We ran DFT (PBEsol) on a 5-atom Ru cluster on graphene (lowest form found, unreacted with the surface) (remark: the same calculation in r2SCAN+rVV10 missed its lab check) and found that its island binding energy per atom with respect to well-separated adatoms (> 0 if bound) is 2.16 eV, its reaction energy for cluster(N) → cluster(N−1) + isolated adatom, all adsorbed is 3.65 eV, its E/atom above the bulk metal is 3.28 eV, its binding energy per atom relative to free atoms (positive = bound) is 4.49 eV and its splitting energy into 3-atom + 2-atom adsorbed clusters is 4.77 eV.

We ran detailed balance with unit sticking on r2SCAN+rVV10//rev-vdW-DF2 on adsorbed MoOI on Mo(111) (remark: the same calculation in rev-vdW-DF2 missed its lab check on binding energies) and found that its log10(k_des/s⁻¹) at 200 °C is -59.8, its log10(k_des/s⁻¹) at 300 °C is -46.1 and its log10(k_des/s⁻¹) at 400 °C is -36.6.

When aqueous-phase Si–N bond cleavage by H2O, aided by F⁻, in the SiN_x model cluster Si(OH)3-N(SiH3)2 (plus 3 explicit H2O, etchant conc. 1 M, proceeding associatively on a path other than the lowest found) is calculated with r2SCAN-D4/SMD//B3LYP-D4 (remark: this method missed its lab check; ωB97M-V's Si-N barriers are far below those from measured etch rates), the Gibbs free energy barrier at 25 °C (largest rise from the reactants or any preceding minimum) is 89.9 kJ mol⁻¹.

When gaseous ZnEt(SiMe3) (name: ethyl(trimethylsilyl)zinc) is calculated with PBE0-D3(BJ)//ωB97X-D3(BJ) (remark: not checked against measurements), the vertical IP is 7.77 eV and the IP_ad is 7.24 eV.

When the surface dissociation step CHCCHC(ad) → 2 CHC(ad) on copper(111) is calculated with RPBE//rev-vdW-DF2, the forward activation barrier from the adsorbed reactant is 1.02 eV.

When tetragonal (P42/nmc) Hf0.5Zr0.5O2 co-doped with 12.5 at.% In and 12.5 at.% Ta (cation basis) (σ = 0, single SQS configuration, Hf12Zr12In4Ta4O64) is calculated with DFT-LDA (remark: not checked against measurements; the tetragonal cell is distorted, and is tetragonal only on average), the average ion-clamped dielectric constant ε∞ is 5.40.

We ran transition-state theory on ωB97M-V//r2SCAN+rVV10 on the reaction SiF4(g) → SiF3* + F* (dissociative adsorption; SiF3 goes to the C atom and F to the Si atom) at an atom of a step's edge and a top atom bonded to it (bare C and bare Si) on otherwise hydrogen-covered (0001) face of 4H-SiC with bilayer steps (cell cross-section 2.62 nm² parallel to the surface) (remark: r2SCAN+rVV10 missed its lab check on barriers) and found that its log10 of the number of barrier crossings per second per free site from the gas at 1 Torr, 1100 °C is 3.1, its log10 of the number of barrier crossings per second per free site from the gas at 1 Torr, 1350 °C is 3.0, its log10 of the number of barrier crossings per second per free site from the gas at 1 Torr, 1600 °C is 3.0 and its log10 k_ads→TS (k in s⁻¹) at 1100 °C is 11.5.

We ran r2SCAN on r2SCAN+rVV10 geometries on a surface O atom (bonded to 4 La; 1.0 Å below the adsorbate-free surface's top heavy atom) beside the adsorbed product of the step Hf(NMe2)4 → Hf(NMe2)3* + NMe2* on clean (0001) surface of hexagonal La2O3 (surface concentration Γ = 0.83 nm⁻²) (remark: the product may have lower forms; a little less sure, as it converged slowly) and found that its Bader charge of O with the core hole (hole charge included) is -0.84 e.

When an In atom (bonded to 6 O; 3.52 Å from the defect) at an O vacancy holding one H (charge -1; as H on metal; the missing O was bonded to 2 In and 2 Zn; nearest metals Zn at 1.6 Å, In at 1.9 Å, Zn at 2.3 Å, In at 2.8 Å and Zn at 3.5 Å) in amorphous multicomponent oxide with In, Ga and Zn cations in a mole ratio of 1:1:2 is calculated with r2SCAN meta-GGA (remark: such values missed their lab check, which had only other elements; a learned potential made the glass; metals trap two of the electrons, and in HSE06 such forms are almost never as stable as charge +1; the sign means little, as η is near 1), the QCC C_Q for In-115 is 172 MHz and the quadrupolar asymmetry parameter ηQ is 0.99.

We ran HSE06 on r2SCAN geometries on interstitial H (charge 0; as H on metal; nearest metals Zn at 1.7 Å, Zn at 1.8 Å, Ga at 2.9 Å, In at 3.0 Å and Zn at 3.1 Å) in amorphous multicomponent oxide with In, Ga and Zn cations in a mole ratio of 5:1:6 (remark: not checked against measurements; a learned potential made the glass; the structure isn't a minimum in HSE06; this form is never the stable one in HSE06) and found that its overall ESR hyperfine broadening from In, Ga and H nuclei (standard deviation σ) is 16.2 mT, its RMS field spread σB of the whole In, Ga and H EPR hyperfine pattern about its center of gravity (largest single-nucleus contribution excluded) is 10.2 mT and its participation ratio (PR) of the spin density as a fraction of a roughly 160-atom cell is 0.056.

We ran LAK on r2SCAN geometries on a Zn atom (bonded to 5 O at 1.97 to 2.31 Å) in amorphous In-Ga-Zn oxide (In:Ga:Zn = 2:3:1) (defect-free, quenched sample 1) (remark: such values missed their lab check; a learned potential made the glass) and found that its nuclear quadrupole coupling constant C_Q of ⁶⁷Zn is -17.9 MHz.

We ran r2SCAN on HSE06 geometries on H(i)-O(i) in β-Si3N4 (P63/m) (charge 0, spin 1/2, about C1 symmetry, nucleus: N with 3 Si at 1.74 Å, 2.53 Å from the atom with the most spin) (remark: this charge is never the stable one) and found that its quadrupolar coupling constant CQ for nitrogen-14 is -2.30 MHz and its net spin within the atom's Voronoi cell is 0.061 electrons.

When Bi(W) in 2H-WS2 (P63/mmc) (under the most favourable growth conditions for the dopant, Δμ_Bi = -1.13 eV and Δμ_W = -2.74 eV relative to the elemental phases) is calculated with r2SCAN+rVV10 with HSE06 band edges (remark: a lower state may be missing; not checked against measurements), the formation energy in the 0 charge state with the Fermi level at the valence band maximum is 4.83 eV.

We ran r2SCAN+rVV10 on Cu cluster with 4 atoms on H-covered Si(111), at one H per top Si atom (most stable 3D or vertical isomer) and found that its d_min(Cu-Cu) in the cluster is 2.29 Å, its nearest-neighbor distance to a surface H atom is 1.59 Å, its overall charge state of the cluster from Bader charge analysis is -0.12 e, its total Hirshfeld spin moment of the cluster is 0.0 Bohr magnetons and its cluster/support interaction energy with the isolated cluster kept at its adsorbed geometry (positive for attraction) is 3.30 eV.

When one triplet O2 molecule in amorphous porous organosilicate (SiCOH) with a 2:3 molar ratio of methyl groups to silicon (Si27C18O45H54 structural model) (energetically preferred site in one glass model, centered 2.64 Å from the nearest atom of the unperturbed network, closest approach O–H at 2.70 Å) is calculated with r2SCAN+rVV10 (remark: not checked against measurements; the glass is a bond-switching model; the search can miss sites where the gas takes an electron or reacts), the dissolution energy (referenced to the free gas, negative if favorable) is -0.24 eV and the zero-point energy correction to the solution energy is 0.02 eV.

We ran PBE0-D3(BJ) on the gas-phase reaction Cu(hfac)2(PH3) → Cu(hfac)2 + PH3 (hfac: hexafluoroacetylacetonato) and found that its length of the Cu-P bond to the dissociating ligand before dissociation is 2.787 Å, its total Wiberg-Mayer bond order to the dissociating ligand is 0.12, its relaxed force constant of the breaking bond is 13 N/m, its total Bader charge of the departing ligand in the reactant complex is 0.09 e and its electronic dissociation energy with fragments kept at their geometries in the reactant is 40 kJ mol⁻¹.

We ran RPBE//rev-vdW-DF2 on the reaction CH2OH* → CH2* + OH* on Ru(10-15) (remark: not checked against measurements) and found that its energy of reaction with all species adsorbed separately is -0.95 eV.

When a C atom (bonded to 4 Si at 1.85 to 2.12 Å; 3.0 Å from the defect's centre; 5.2 Å into the 4H-SiC from the interface) at a C vacancy (charge -2; 3.8 Å into the 4H-SiC from the interface) in a stack of SiO2 layer on the 4H-SiC(11-20) surface is calculated with PBEsol ΔSCF on HSE06 geometries (remark: atoms' shifts narrowly missed their lab check; one small model of the interface), the C 1s binding energy shift with respect to the average in the interior of defect-free 4H-SiC is -1.22 eV, the initial-state component of the C 1s binding-energy shift, referenced to the average peak position inside pristine 4H-SiC is -1.02 eV and the core-hole relaxation contribution to the C 1s chemical shift vs. the defect-free 4H-SiC interior average is -0.20 eV.

When Zr migration by the vacancy mechanism in Rh (Fm-3m) (path: the lowest for long-range travel, on Rh's site, paired with a vacancy of Rh) is calculated with DFT (PBEsol) (remark: this method missed its lab check), the migration energy Em at ΔV/V0 = -1.5% (hydrostatic) is 2.132 eV, the migration energy Em at ΔV/V0 = +1.5% (hydrostatic) is 1.972 eV, the minimum hopping barrier among orientations at ε_biaxial = -2% in the (111) plane is 2.143 eV, the minimum hopping barrier among orientations at ε_biaxial = +2% in the (111) plane is 1.863 eV, the migration energy at -1% strain under uniaxial stress along [100], most favorable orientation is 1.992 eV and the migration energy at +1% strain under uniaxial stress along [100], most favorable orientation is 1.935 eV.

When one Sb atom on free-standing graphene with a six-atom hole (one ring) whose 6 rim atoms are replaced by O (where it lands, in a periodic sheet of 66 atoms) is calculated with r2SCAN+rVV10, the adatom-side work function is 4.18 eV.

We ran rev-vdW-DF2 on the surface reaction Ni(TMEDA)Cl2(ads) + AlCl3(ads) → Ni(TMEDA)Cl(ads) + AlCl4(ads) on NiAl(110) with Al/Ni termination (tmeda: tetramethylethylenediamine) (remark: this method missed its lab check; the path may rise further; a lower minimum lies just before the saddle; only an estimate, as no saddle converged; further bonds break past the saddle) and found that its activation energy relative to the separately adsorbed reactants is 0.37 eV.

When OsTiSi (Ima2) (crystal structure from r2SCAN, cell edges c, a, b in order of increasing length) is calculated with r2SCAN meta-GGA, the ⟨vF⟩ is 2.98 ×10⁵ m/s.

When an O atom (neighbours Ga at 1.84 Å (which has 4 O), Zn at 2.04 Å (4 O), Zn at 2.06 Å (4 O), In at 2.20 Å (6 O); 3.68 Å from the defect) at an O vacancy (charge +2; the missing O was bonded to 2 In, 1 Ga and 1 Zn; nearest metals In at 2.0 Å, Zn at 2.2 Å, Ga at 2.3 Å, In at 2.7 Å and Zn at 3.3 Å) in amorphous multicomponent oxide with In, Ga and Zn cations in a mole ratio of 1:3:6 (1 eV broadening applied, energy calibrant: measured ZnO peak) is calculated with r2SCAN with half a core hole (remark: such values missed their lab check; a learned potential made the glass; includes a lasting rearrangement of the glass), the O K-edge XANES onset energy at σ = 0.25 Mb is 532.49 eV, the center of mass of the O K-edge XAS spectrum between 528 and 548 eV is 538.97 eV, the O K-edge NEXAFS peak position (1st of 3) is 535.0 eV, the energy position of oxygen K-edge XANES peak 2 of 3 is 537.6 eV and the O K-edge absorption peak energy (3rd of 3 peaks) is 542.2 eV.

We ran r2SCAN+rVV10 on a surface O atom (bonded to H and Si, and to Mg of the adsorbate; level with the adsorbate-free surface's top heavy atom) beside the adsorbed product of the step O-H* + MgCp2 → O-Mg(C5H5)* + CpH on SiO2(101) (α-cristobalite, single SiOH: 4.9 nm⁻²) (surface concentration Γ = 0.61 nm⁻²) (remark: the product may have lower forms) and found that its O–H bond length is 0.96 Å, its O–Si bond length is 1.67 Å and its O–Mg(ads) bond length is 2.09 Å.

We ran PBE0-D3(BJ)//ωB97X-D3(BJ) on the gas-phase dissociative electron attachment e⁻ + WF5(NCO) → WF5 + NCO⁻ (remark: not checked against measurements) and found that its thermodynamic threshold energy at 0 K is 0.37 eV.

We ran ωB97M-V//ωB97X-D3(BJ) on cleavage of the TeBr2–O bond in gas-phase TeOBr2 (remark: not checked against measurements) and found that its 0 K bond dissociation energy is 3.39 eV.

We ran ωB97X-D3(BJ) on gaseous Rh(EtCp)⁻ (quartet, anion of: (ethylcyclopentadienyl)rhodium) and found that its ZPE is 3.781 eV.

We ran rev-vdW-DF2 on r2SCAN+rVV10 geometries on a single Se atom on freestanding graphene with a pore formed by removing one C₆ ring and replacing the 6 edge atoms with N (at its deepest site) (remark: the spin state depends on the k-mesh) and found that its net spin moment is 0.40 Bohr magnetons.

When Cr(Ge) in Ge (net magnetization 2 μB (q = 0), 3 μB (q = -1)) is calculated with HSE06 + one-dimensional multiphonon theory (remark: may be a broken-symmetry spin state; the carrier changes its orbital on the way; from an extrapolated curve; other routes probably dominate; such values missed their lab check badly, and real capture can be far faster), the direct multiphonon electron capture cross-section at 300 K, charge state 0 is 1.2e-18 cm², the direct multiphonon electron capture cross-section at 150 K, charge state 0 is 7.7e-21 cm², the direct multiphonon electron capture cross-section at 450 K, charge state 0 is 8.8e-18 cm², the direct multiphonon electron capture coefficient at 300 K for the defect in charge state 0 is 2.9e-11 cm³/s and the Eσ for electron capture near 300 K, initial charge state q = 0 is 0.15 eV.

We ran LDA on r2SCAN+rVV10 geometries on the (100)-oriented 180° domain wall in tetragonal BaTiO3 (-2% in-plane biaxial strain, polar axis out of plane) (remark: not checked against measurements) and found that its domain wall energy density is 24 mJ/m².

We ran DFT (PBEsol) on rock salt GaN with Er on 50% of the cation sites (stress-free, one quasi-random Ga24Er24N48 cell) (remark: not checked against measurements) and found that its a lattice parameter is 4.618 Å.

When shear displacement of 1/3[-12-10] across the (10-10) slip plane in Zr (P63/mmc) (3% out-of-plane tensile strain, with work against the resulting constant stress counted in the energy) is calculated with r2SCAN meta-GGA, the magnitude of the slip vector is 3.245 Å.